DFT results

DFT-r2SCAN predicts that HgMg<sub>3</sub>Se<sub>2</sub>Te<sub>2</sub> in R3m, #160 has a lowest q = 0 optical phonon frequency ν<sub>opt</sub> (minus sign if imaginary) of 21.72 cm-1.
AM05 gives NiAs-type magnesium telluride ((0001) plane strained biaxially by +1.5%) a lowest q = 0 optical phonon frequency ν<sub>opt</sub> (minus sign if imaginary) of 92.12 cm-1, an average ε<sub>∞</sub> of 9.072, a zero-frequency electronic refractive index (directional average) of 3.012 and a birefringence Δn (n<sub>e</sub> − n<sub>o</sub>) of 0.014.
DFT-r2SCAN gives NiPdPt<sub>8</sub> in P4/m, #83 ((001) plane strained biaxially by -1.6%) (remark: doubtful: the run may have ended in a false, metastable or unconverged electronic or spin state) a lowest q = 0 optical phonon frequency ν<sub>opt</sub> (minus sign if imaginary) of -80.62 cm-1.
DFT-PBEsol gives Cu<sub>6</sub>InRh<sub>3</sub>Sn<sub>2</sub> in C2/m, #12 (+1.5% shear deformation between [010] and [100]) a lowest q = 0 optical phonon frequency ν<sub>opt</sub> (minus sign if imaginary) of 75.52 cm-1.
DFT-PBEsol predicts that Cu<sub>2</sub>F<sub>6</sub>Sr in P-31m, #162 (fixed SrNi<sub>2</sub>F<sub>6</sub> cell) has a lowest q = 0 optical phonon frequency ν<sub>opt</sub> (minus sign if imaginary) of 83.25 cm-1.
MACE-MPA-0 (machine-learned potential) predicts that Ce<sub>2</sub>Ru<sub>2</sub>Zn in Immm, #71 has a lowest q = 0 optical phonon frequency ν<sub>opt</sub> (minus sign if imaginary) of 57.29 cm-1.
DFT-PBEsol predicts that SrNa2SiTe4 in I222 (on the lattice of SrAg2SiTe4) has a lowest q = 0 optical phonon frequency ν<sub>opt</sub> (minus sign if imaginary) of -36.94 cm-1.
rVV10 gives AlInS<sub>6</sub>Zn<sub>3</sub> in R3m, #160 a lowest q = 0 optical phonon frequency ν<sub>opt</sub> (minus sign if imaginary) of 28.82 cm-1.
DFT-r2SCAN gives Ga<sub>2</sub>Se<sub>2</sub>Zn in R-3m, #166 a lowest q = 0 optical phonon frequency ν<sub>opt</sub> (minus sign if imaginary) of 15.47 cm-1, an average ε<sub>∞</sub> of 8.041 and a zero-frequency electronic refractive index (directional average) of 2.836.
PET-OMat-S (machine-learned potential) gives CdInGaTe4 in I-4 a lowest q = 0 optical phonon frequency ν<sub>opt</sub> (minus sign if imaginary) of 46.22 cm-1.
DFT-PBEsol gives AgCuSb in P4/nmm, #129 a lowest q = 0 optical phonon frequency ν<sub>opt</sub> (minus sign if imaginary) of 62.94 cm-1.
PET-MAD-S 1.6 (machine-learned potential) predicts that P<sub>2</sub>Ru<sub>3</sub>Ti<sub>2</sub> in R3m, #160 has a lowest q = 0 optical phonon frequency ν<sub>opt</sub> (minus sign if imaginary) of 137.9 cm-1.
DFT-r2SCAN gives C49 zirconium disilicide (at a pressure of 9 GPa) a lowest q = 0 optical phonon frequency ν<sub>opt</sub> (minus sign if imaginary) of 174.3 cm-1.
DFT-HSE06 gives KNa4Cl5 in R-3m a lowest q = 0 optical phonon frequency ν<sub>opt</sub> (minus sign if imaginary) of 51.63 cm-1.
HISS+SOC gives polonium dioxide (PoO<sub>2</sub>) in Fm-3m, #225 ((001) plane strained biaxially by +2%) a lowest q = 0 optical phonon frequency ν<sub>opt</sub> (minus sign if imaginary) of -183.7 cm-1.
DFT-r2SCAN gives Bi<sub>2</sub>Hf<sub>3</sub>P<sub>2</sub>Ta in P3m1, #156 a lowest q = 0 optical phonon frequency ν<sub>opt</sub> (minus sign if imaginary) of 67.26 cm-1.